{"compound": "In4GaAlN6", "space_group": "Cm", "method": "r2SCAN meta-GGA", "average volume per atom [Å³/atom]": 13.8}
{"compound": "Sc2Ti2O7", "space_group": "C2/m", "system": "+0.75% biaxial strain in the (010) plane", "method": "PET-OMat-S (machine-learned potential)", "strain-induced change in total energy [meV/atom]": 1.011, "half-trace of the in-plane stress tensor (compression negative) [GPa]": 1.558}
{"compound": "ZrHfSi2", "space_group": "Pmmm", "method": "DFT-LDA", "average volume per atom [Å³/atom]": 16.8}
{"compound": "InAuP2O6", "space_group": "C2", "method": "MACE-MPA-0+D3(BJ) (machine-learned potential)", "remark": "without LO-TO splitting", "highest-frequency Γ mode without LO–TO splitting [1/cm]": 1017}